r2SCAN run on V3Co4B7 (Cmcm, orthorhombic) finished: minimum B–B interatomic distance = 1.69 Å, shortest Co–B distance = 1.95 Å, shortest V–B distance = 2.24 Å
r2SCAN+rVV10 run on Lu(ClO4)3·3H2O (P-1, triclinic) finished: shortest H–O distance = 0.97 Å, shortest Cl–O distance = 1.42 Å, shortest Lu–O distance = 2.22 Å
r2SCAN run on TaVCo2 (P4/mmm, tetragonal) finished: shortest V–Co distance = 2.54 Å, shortest Ta–Co distance = 2.63 Å
r2SCAN+rVV10 run on CaScSb (I4/mmm, tetragonal) finished: shortest Sc–Sb distance = 3.07 Å, shortest Ca–Sb distance = 3.22 Å
r2SCAN+rVV10 run on Rb2Na2ZrTe4 (C222) finished: shortest Zr–Te distance = 2.76 Å, shortest Na–Te distance = 3.01 Å, shortest Rb–Te distance = 3.90 Å
r2SCAN run on Y3Pt2Sn3 (P-62m, hexagonal) finished: shortest Pt–Sn distance = 2.91 Å, shortest Y–Pt distance = 2.98 Å
r2SCAN run on Y4HfAs5 (I4/m, tetragonal) finished: shortest Hf–As distance = 2.76 Å, shortest Y–As distance = 2.86 Å
r2SCAN run on Sc4Ir2Ga (R-3m, rhombohedral) finished: shortest Sc–Ir distance = 2.70 Å, shortest Sc–Ga distance = 2.86 Å
r2SCAN run on Y2Ni4GeP3 (P4mm, tetragonal) finished: shortest Ni–P distance = 2.23 Å, shortest Ni–Ge distance = 2.34 Å, shortest Y–P distance = 2.98 Å
r2SCAN+rVV10 run on KTlSiTe2S (C2/m, monoclinic) finished: shortest Si–S distance = 2.19 Å, shortest Si–Te distance = 2.46 Å, shortest Tl–Te distance = 3.20 Å, shortest K–S distance = 3.46 Å
r2SCAN run on Fe2NiIr (Cmmm) finished: shortest Fe–Ir distance = 2.56 Å, shortest Fe–Ni distance = 2.56 Å
r2SCAN run on Ba3AgGa4 (Pmmn, orthorhombic) finished: minimum Ga–Ga interatomic distance = 2.65 Å, shortest Ag–Ga distance = 2.71 Å, shortest Ba–Ag distance = 3.22 Å
r2SCAN+rVV10 run on TiVSe4 (C2/m, monoclinic) finished: shortest V–Se distance = 2.51 Å, shortest Ti–Se distance = 2.53 Å
r2SCAN run on HfAgZn11 (C2/m, monoclinic) finished: minimum Zn–Zn interatomic distance = 2.50 Å, shortest Ag–Zn distance = 2.58 Å, shortest Hf–Zn distance = 3.04 Å
r2SCAN+rVV10 run on C6H7N3 (P21/c, monoclinic) finished: shortest C–H distance = 1.08 Å, shortest C–N distance = 1.16 Å, minimum C–C interatomic distance = 1.40 Å
r2SCAN+U run on RbHg2UI6 (R-3) finished: shortest U–I distance = 2.93 Å, shortest Rb–I distance = 3.73 Å, shortest Rb–Hg distance = 3.82 Å